Computed values

| Compound | Symmetry | Theory | Density [g/cm³] | Formation energy ΔEcp relative to the most competing phases [meV per atom] | Atomization energy per atom [eV per atom] | Total density of states (TDOS) at EF [per eV per atom] |
|---|---|---|---|---|---|---|
| MnBe3 | #194 | r²SCAN | 3.78 | 82 | 3.76 | 0.29 |